Task: estimate the r2SCAN meta-GGA result for MoPd6Ga (P4/mmm, No. 123).
Answer: Drude plasma frequency 2.78 eV, rms Fermi velocity ⟨v_F²⟩^(1/2) 3.16 ×10⁵ m/s, ρ·λ 22.6 ×10⁻¹⁶ Ω m², smallest principal plasma frequency 1.80 eV, highest plasma frequency ωp in any direction 3.16 eV and ρλ product along the best axis 17.7 ×10⁻¹⁶ Ω m²

Task: estimate the r2SCAN meta-GGA result for SrIn(PO4)2 (C2/m, No. 12).
Answer: Drude plasma frequency 1.09 eV, rms Fermi velocity ⟨v_F²⟩^(1/2) 1.18 ×10⁵ m/s, ρ·λ 53.2 ×10⁻¹⁶ Ω m², smallest principal plasma frequency 0.45 eV, highest plasma frequency ωp in any direction 1.65 eV and ρλ product along the best axis 25.6 ×10⁻¹⁶ Ω m²

Task: estimate the r2SCAN meta-GGA result for Ti6NbSb (Amm2).
Answer: Drude plasma frequency 1.41 eV, rms Fermi velocity ⟨v_F²⟩^(1/2) 1.27 ×10⁵ m/s, ρ·λ 35.4 ×10⁻¹⁶ Ω m², smallest principal plasma frequency 1.28 eV, highest plasma frequency ωp in any direction 1.52 eV and ρλ product along the best axis 29.8 ×10⁻¹⁶ Ω m²

Task: estimate the r2SCAN meta-GGA result for LaCoZn2Ga (P4/mmm, No. 123).
Answer: Drude plasma frequency 2.90 eV, rms Fermi velocity ⟨v_F²⟩^(1/2) 4.48 ×10⁵ m/s, ρ·λ 27.7 ×10⁻¹⁶ Ω m², smallest principal plasma frequency 2.82 eV, highest plasma frequency ωp in any direction 3.05 eV and ρλ product along the best axis 25.7 ×10⁻¹⁶ Ω m²

Q: What does r2SCAN meta-GGA give for YCu4Zn8 (I4/mmm, No. 139)?
A: The Drude plasma frequency is 4.94 eV, the rms Fermi velocity ⟨v_F²⟩^(1/2) is 5.63 ×10⁵ m/s, the ρ·λ is 12.3 ×10⁻¹⁶ Ω m², the smallest principal plasma frequency is 4.81 eV, the highest plasma frequency ωp in any direction is 5.19 eV and the ρλ product along the best axis is 11.3 ×10⁻¹⁶ Ω m².

Task: estimate the r2SCAN meta-GGA result for La3Ir2Ga3 (C2/m, No. 12).
Answer: Drude plasma frequency 3.08 eV, rms Fermi velocity ⟨v_F²⟩^(1/2) 4.68 ×10⁵ m/s, ρ·λ 25.4 ×10⁻¹⁶ Ω m², smallest principal plasma frequency 2.74 eV, highest plasma frequency ωp in any direction 3.55 eV and ρλ product along the best axis 19.3 ×10⁻¹⁶ Ω m²

Q: What does r2SCAN meta-GGA give for Ta3MnB7 (Cmcm, No. 63)?
A: The Drude plasma frequency is 3.69 eV, the rms Fermi velocity ⟨v_F²⟩^(1/2) is 3.99 ×10⁵ m/s, the ρ·λ is 15.8 ×10⁻¹⁶ Ω m², the smallest principal plasma frequency is 3.49 eV, the highest plasma frequency ωp in any direction is 3.91 eV and the ρλ product along the best axis is 14.9 ×10⁻¹⁶ Ω m².

Q: What does r2SCAN meta-GGA give for Ni12Al4C (P4/mmm, No. 123)?
A: The Drude plasma frequency is 2.42 eV, the rms Fermi velocity ⟨v_F²⟩^(1/2) is 1.99 ×10⁵ m/s, the ρ·λ is 19.9 ×10⁻¹⁶ Ω m², the smallest principal plasma frequency is 1.48 eV, the highest plasma frequency ωp in any direction is 2.77 eV and the ρλ product along the best axis is 15.1 ×10⁻¹⁶ Ω m².